Simulation summary

## InGaZnO4 (P2/m), H–W complex (H_i–W_In), with an ordered cation distribution, In sublattice site surrounded by 6 O at 2.19 Å on average, net spin moment 1 μB when the charge is +3 and 2 μB when it is +2
r2SCAN results
remark: the pair isn't bound at some charges; from an extrapolated curve; such barriers missed their lab check, and real ones can be far lower
classical capture barrier from the configuration-coordinate curves (electron capture at charge +3): 0.08 eV
Marcus capture barrier (electron capture at charge +3): 0.09 eV
Marcus capture barrier (hole capture at charge +2): 0.23 eV

## Mo (Im-3m), Pt on Mo's site
RPBE results
remark: the same calculation in PBEsol missed its lab check
relaxation volume: -0.1 Å³
slope of the formation energy with tensile biaxial strain in the (110) plane: 1 meV/%
slope of the formation energy with tensile strain under uniaxial stress along [100]: 0 meV/%

## Ne–Ti pair (neutral atoms, isolated), collision: head-on, energy: CM frame, electronic state: lowest found
scalar-relativistic Hartree-Fock results
remark: not checked against measurements
distance of closest approach (at 1000 eV): 0.3983 Å
distance of closest approach (at 3000 eV): 0.2444 Å

## AlMe2(OiPr) adsorbed on fluorinated monoclinic ZrO2(-111), with 18.0 F per nm², associative (non-dissociative) adsorption at 0.75 nm⁻²
r²SCAN+rVV10 results
remark: not checked against measurements; counts from the monomer, though the vapour can be largely dimers; the surface is metastable, as it has a lower form; a bond of the surface opens
adsorption energy (negative if bound): -2.13 eV

## SiO2(101) surface in the α-cristobalite phase with a silanol number of 4.9 OH/nm² (single silanols), etch step (*O)3Si(CH3) + H2O(g) → (*O)3Si(OH) + CH4(g) (H2O replacing CH3), 1.63 nm² supercell
r²SCAN+rVV10 results
remark: this method missed its lab check on barriers
activation barrier (from the adsorbed state): 2.30 eV
transition-state energy (relative to the separated reactants): 1.58 eV
reverse barrier (from the adsorbed products): 2.94 eV

## a-HfO2 with an OH site density of 6.7 sites/nm², reaction [C4H9S]* + Hf(MeCp)2Me(OMe) → Me* + [C4H9S]Hf(MeCp)2(OMe) (Hf(MeCp)2Me(OMe) = methoxo(methyl)bis(methylcyclopentadienyl)hafnium) at a full inhibitor layer of butanethiol (bound by BuSH + OH* → C4H9S* + H2O; 3.3 per nm²), less one molecule per cell,, 1.19 nm² surface unit cell
HSE06-D3(BJ)//r²SCAN+rVV10 results
remark: not checked against measurements; one patch of a glass that a learned potential made
transition-state energy (relative to the separated reactants): 0.43 eV
activation barrier (from the adsorbed state): 1.44 eV
reaction energy (from the separated reactants to the adsorbed products): 0.37 eV
reaction energy (from the separated reactants to the separated products): 1.72 eV

## clean W(110), reaction HfCl4 → HfCl3* + Cl* at a full inhibitor layer of C6H6 (bound by C6H6 → C6H5* + ½ H2; 2.7 per nm²), less one molecule per cell,, 1.48 nm² supercell, gas pressure 10 Pa
transition-state theory on r²SCAN+rVV10 results
remark: not checked against measurements; from a constrained structure, not a true saddle; the product can fall back, so it assumes a further step that takes 1 s; with estimated vibrations
log10 of the net rate per site in s⁻¹, ignoring competing reactions (150 °C): 1.0
log10 of the net rate per site in s⁻¹, ignoring competing reactions (250 °C): 0.9
log10 of the net rate per site in s⁻¹, ignoring competing reactions (350 °C): 0.8

## organosilicate glass (SiCOH) with 25% of its bridges as Si-CH2-Si (Si32C16O48H32 model), reaction Si-C + NH3 → Si-NH2 + H-C of one molecule with one Si-C bond, scission of one 1.84 Å bond chosen for its low-energy product, with 3 O and 1 C around the attacked silicon and 2 H and 2 Si around the leaving carbon, whose other bonds lie 106°, 111° and 117° from it
rev-vdW-DF2 on r²SCAN+rVV10 geometries results
remark: not checked against measurements; the glass is a bond-switching model
energy of the molecule beside the bond before it reacts (relative to the free gas and the empty glass): -0.44 eV

## a-In-Ga-O (cation ratio In:Ga = 3:1), O atom (bonded to 1 In and 2 Ga; 3.20 Å from the defect) at an O vacancy (charge 0; the missing O was bonded to 3 In and 1 Ga; nearest metals In at 1.9 Å, In at 2.2 Å, In at 2.5 Å, Ga at 3.1 Å and Ga at 3.5 Å)
r2SCAN results
remark: such values missed their lab check; a learned potential made the glass; it may ionize in a larger cell; includes a lasting rearrangement of the glass
quadrupole coupling C_Q of ¹⁷O: 5.67 MHz
field-gradient asymmetry η: 0.43

## P42/nmc tetragonal Hf0.5Zr0.5O2, Fe on 12.5% of cation sites, compensating O vacancies on 3.12% of O sites, fully relaxed Hf14Zr14Fe4O62 supercell, one special quasi-random structure
r2SCAN results
remark: not checked against measurements; the tetragonal cell is distorted, and is tetragonal only on average
computed band gap (counting any defect levels): 1.7 eV

## SiMe3Cl adsorbed on bare β-Mo2N(001), associative (non-dissociative) adsorption at 0.69 nm⁻²
rev-vdW-DF2 results
remark: the same calculation in r2SCAN+rVV10 missed its lab check; the surface is metastable, as it has a lower form; at best metastable, as a reacted form is lower in r2SCAN+rVV10
adsorption energy (negative if bound): -0.77 eV

## clean α-Al2O3(0001) slab, surface Al atom (bonded to 3 O, and to N of the adsorbate; 0.6 Å above the adsorbate-free surface's top heavy atom; one of 2 alike) beside reacted SiMe2(NMe2)2 (split into C4H12NSi (on Al and O) and C2H6N (on Al)), adsorbed at a surface density of 0.73 × 10¹⁴ per cm²
r²SCAN+rVV10 results
remark: other products may be lower
shortest bond length Al-O: 1.72 Å
longest bond length Al-O: 1.91 Å
bond length Al-N (to the adsorbate): 1.82 Å

## substitutional Be on the Ga site at the 180° domain wall lying in the (10-10) plane of wurtzite GaN, IDB*-type inversion domain wall (zigzag), defect in the -1 charge state, areal defect density 1/99 Å⁻²
HSE06 on r²SCAN+rVV10 geometries results
remark: not checked against measurements; uncorrected for its images' field, which can attract the wall
binding energy to the wall (positive if they attract): 0.152 eV
size of its energy difference between the two domains: 0.000 eV

## GaN (wurtzite), La content 16.7% of cation sites, (0001) film, +1% biaxial strain, one Ga40La8N48 SQS
LDA results
remark: the same calculation in r2SCAN+rVV10 missed its lab check
optical permittivity perpendicular to c: 6.73
optical permittivity along c: 6.74

## bare wurtzite ZnO(10-10), ordered monolayer of the thiol C4H10S (R-SH → RS* + H*, R = butyl, H* on a surface anion), 3-molecule cell, 4.47 molecules/nm²
rev-vdW-DF2 results
number of gauche bonds in the tails: 0 per cell
mean number of bonds to the surface: 1.33 per molecule
mean bond length from the molecule's S to the surface's Zn: 2.32 Å

## a-InGaZnO (In:Ga:Zn = 1:1:4), Ga atom (bonded to 4 O; 3.92 Å from the defect) at an O vacancy (charge 0; the missing O was bonded to 1 In, 1 Ga and 1 Zn; nearest metals Ga at 1.4 Å, In at 1.8 Å, Zn at 2.5 Å, In at 3.5 Å and In at 3.5 Å)
r2SCAN results
remark: not checked against measurements; a learned potential made the glass; with the core hole its sign may differ
initial-state Ga 1s binding-energy shift (relative to its element's mean in the defect-free film): 0.42 eV
initial-state Ga 1s binding-energy shift (relative to the same atom without the defect): 0.01 eV